First-principles data

* VNi3Se4 (P-43m), Ta substituting for V, 1 in 4: LDA electronic DOS in a window of about ±0.4 eV centered on the Fermi energy 0.855 states/eV per atom
* L12 Pt3Sn (Pm-3m), point defect Ca_Sn, 1 in every 8 substituted: r2SCAN+SOC electronic DOS in a window of about ±0.4 eV centered on the Fermi energy 0.407 states/eV per atom
* AgAl6 (R-3m), neutral Ag-on-Al antisite (site 1 of 3), 28-atom cell: r2SCAN+D3(BJ) electronic DOS in a window of about ±0.4 eV centered on the Fermi energy 0.326 states/eV per atom
* PtAg3 (P-6m2): r2SCAN+D3(BJ)-ATM+SOC electronic DOS in a window of about ±0.4 eV centered on the Fermi energy 0.335 states/eV per atom
* AuCu3-type PuAl3: PBEsol electronic DOS in a window of about ±0.4 eV centered on the Fermi energy 1.066 states/eV per atom, largest local magnetic moment (spin contribution) 4.826 μ_B
* K3ScTa2O9 (P-3m1): PBEsol electronic DOS in a window of about ±0.4 eV centered on the Fermi energy 0.562 states/eV per atom, Voigt–Reuss–Hill shear modulus 85.24 GPa, Hill-averaged Young's modulus 214.8 GPa, stiffness matrix element C11 255.9 GPa, stiffness matrix element C12 84.24 GPa, stiffness matrix element C13 106.2 GPa
* CsCl-type LaIn (Pm-3m), neutral La vacancy, 32-atom cell: r²SCAN electronic DOS in a window of about ±0.4 eV centered on the Fermi energy 0.674 states/eV per atom
* Ta4MoSi3C8 (P3m1), point defect Ge_C (site 4 of 8), 1 in every 24 substituted: MN15-L electronic DOS in a window of about ±0.4 eV centered on the Fermi energy 0.347 states/eV per atom
* Sr5Cu3 (Fmmm), point defect Mn_Cu (8-fold site), 1 in every 12 substituted: WC electronic DOS in a window of about ±0.4 eV centered on the Fermi energy 0.740 states/eV per atom, spin polarisation in the vicinity of the Fermi level -9.54 %, net spin magnetization integrated over the cell 4.094 μ_B, largest local magnetic moment (spin contribution) 4.567 μ_B
* ScHf2Co4Si4 (C2/m), point defect Ti_Hf, 1 in every 6 substituted: PBEsol electronic DOS in a window of about ±0.4 eV centered on the Fermi energy 0.634 states/eV per atom
* AuCu2 (I4/mmm): PBEsol+D3(BJ) electronic DOS in a window of about ±0.4 eV centered on the Fermi energy 0.299 states/eV per atom
* Pd5Pt3Si (Imm2): SOGGA electronic DOS in a window of about ±0.4 eV centered on the Fermi energy 0.959 states/eV per atom
* WRu3Ge4 (R3), point defect Ru_W^{×}, simulation box of 32 atoms: HSE06 electronic DOS in a window of about ±0.4 eV centered on the Fermi energy 0.384 states/eV per atom
* W2NiB2 (Immm), point defect C_B, 1 in every 14 substituted: r²SCAN electronic DOS in a window of about ±0.4 eV centered on the Fermi energy 0.299 states/eV per atom
* Ti3VTe8 (R-3m): HSE06+D3(BJ) electronic DOS in a window of about ±0.4 eV centered on the Fermi energy 0.235 states/eV per atom
* Li2IrI6 (P-31m): rVV10 electronic DOS in a window of about ±0.4 eV centered on the Fermi energy 0.733 states/eV per atom, stiffness matrix element C11 35.40 GPa, stiffness matrix element C12 15.79 GPa, stiffness matrix element C13 10.06 GPa, stiffness matrix element C33 29.31 GPa, stiffness matrix element C44 1.15 GPa